ordered GaP<sub>0.5</sub>As<sub>0.5</sub> [No. 166] by DFT (r2SCAN) -> cell length a 3.925 Å, c lattice constant 39.03 Å, ρ 4.695 g/cm^3, mean nearest-neighbour (NN) spacing 2.376 Å, shortest interatomic distance d<sub>min</sub> 2.327 Å
TiMoS<sub>4</sub> [No. 187] by rev-vdW-DF2 -> cell length a 3.239 Å, c lattice constant 12.12 Å
Au<sub>2</sub>Ag<sub>3</sub> [No. 139], Li incorporated on the Ag sublattice (next to 8 Ag and 4 Au), 1 in 15 by DFT (r2SCAN) -> cell length a 2.881 Å, c lattice constant 20.74 Å, average distance from the dopant site to its 12 nearest neighbors 2.875 Å, atomic volume change ΔΩ/Ω<sub>0</sub> -0.673 %
Hf<sub>5</sub>Co<sub>4</sub>Pd [No. 123] by DFT (r2SCAN) -> cell length a 3.179 Å, c lattice constant 16.21 Å
Ga<sub>4</sub>NAs<sub>3</sub> [No. 38] by DFT (r2SCAN) -> cell length a 3.815 Å, b lattice parameter 7.644 Å, c lattice constant 10.76 Å
ScS [No. 194] by DFT (PBEsol) -> cell length a 3.550 Å, c lattice constant 6.362 Å
BaMg<sub>2</sub>As<sub>2</sub>O<sub>8</sub> [No. 148], W incorporated on the As sublattice, 1 in 8 by DFT (r2SCAN) -> cell length a 5.034 Å, c lattice constant 23.31 Å, average distance from the dopant site to its 4 nearest neighbors 1.842 Å, atomic volume change ΔΩ/Ω<sub>0</sub> 0.778 %
LaCu<sub>6</sub>In<sub>6</sub> [No. 12], Mn incorporated on the Cu sublattice (site 1 of 2), 1 in 12 by DFT (r2SCAN) -> cell length a 10.75 Å, b lattice parameter 9.353 Å, c lattice constant 5.460 Å, average distance from the dopant site to its 10 nearest neighbors 2.829 Å, atomic volume change ΔΩ/Ω<sub>0</sub> 1.190 %